Simulation summary

When Ge_La-Si_La in A-type La₂O₃ (charge -1, spin 1/2, about C1 symmetry, nucleus: La with 7 O at 2.39 to 2.88 Å, 3.48 Å from the atom with the most spin) is calculated with PBEsol on HSE06 geometries (remark: this charge is never the stable one; the isotropic part lacks core polarization), the A_iso(¹³⁹La) is 59.7 MHz and the anisotropic ¹³⁹La hyperfine coupling constant b (A∥ = a + 2b) is 12.6 MHz.